Calculated properties

crystal; case; method; remark; result
clean Si(001)-2×1, strained by −1.5% in its plane; "reaction P (second layer) + Si (top layer) → P (top layer) + Si (second layer) (direct exchange between the top two layers; the two bonded atoms swap places directly, with no adatom or vacancy to help), 2.29 nm² cell"; rev-vdW-DF2//r²SCAN+rVV10; "not checked against measurements; a higher saddle may lie on the way; its electronic state is in doubt"; "kinetic barrier, largest minimum-to-TS energy rise 1.24 eV; reverse reaction barrier, largest minimum-to-saddle-point rise 1.80 eV"
reaction TiCl4* → TiCl3* + Cl* on Al-terminated γ-TiAl(110) precovered with 8.8 Cl per nm²; A = 1.37 nm²; rev-vdW-DF2; "this method missed its lab check on clean surfaces' barriers; the surface itself rearranges; the layer has a lower arrangement that the search missed; the layer rearranges into a higher form than its reference, and a lower one may exist; the search may have missed a lower arrangement of the layer; may include a further rebuilding of the surface; the layer is metastable; only an estimate, as no saddle converged"; transition-state energy relative to the adsorbed reactant 2.49 eV
polar orthorhombic Hf0.5Zr0.5O2 (Pca2₁) with C on 1.56% of anion sites, charge-compensated by vacancies on 1.56% of O sites; fully relaxed, one Hf16Zr16CO62 SQS, uniform shift-across (SA) switching path through Pbcm, O passing through the cation planes; HSE06 on r²SCAN+rVV10 geometries; not checked against measurements; activation barrier for ferroelectric switching 202.4 meV per formula unit
OZn; K at the Zn position, charge 0, spin 1/2, about Cs symmetry, nucleus: Zn with 4 O at 1.96 to 1.99 Å, 3.34 Å from the atom with the most spin, mean of 2 alike; HSE06; -; spin density integrated over the atom's Voronoi cell -0.001 electrons